Calculated properties

When Tl2FeTiO6 in R3 is calculated with DFT-HSE06, the largest sphere-integrated Fe moment magnitude is 4.03 μB and the largest sphere-integrated Tl moment magnitude is 0.18 μB.
When K3CdMn2F9 in P-3m1 is calculated with DFT-HSE06, the largest sphere-integrated Mn moment magnitude is 4.24 μB.
When Sr2FeAlO6 in Fm-3m is calculated with DFT-HSE06, the largest sphere-integrated Fe moment magnitude is 2.66 μB.
We ran DFT-HSE06 on BaScV2O8 in P-3m1 and found that its largest sphere-integrated O moment magnitude is 0.17 μB.